Simulation summary

RaPuO₄(OH)·H₂O [P1̄] by r²SCAN+U => mean Bader charge (Ra) 1.73 e, mean Bader charge (Pu) 2.78 e, mean Bader charge (O) -1.06 e, mean Bader charge (H) 0.61 e
Na₂BiPaO₆ [R3] by HSE => theoretical least direct gap 3.61 eV, theoretical band gap with spin-orbit coupling 3.00 eV, theoretical least direct gap with spin-orbit coupling 3.49 eV
BaSr2Pt [Cmcm] by r²SCAN+rVV10 (remark: metallic, and in good metals electrons carry most of the heat) => bulk over shear modulus 1.96, longitudinal sound speed 2.49 km/s, transverse sound speed 1.37 km/s, mean sound speed 1.53 km/s, Debye temperature 134 K, minimum lattice thermal conductivity 0.25 W/(m K)
RbIBr3 [Pmmn] by r²SCAN+rVV10 => permittivity at 633 nm (ε1) 6.2, permittivity at 633 nm (ε2) 0.97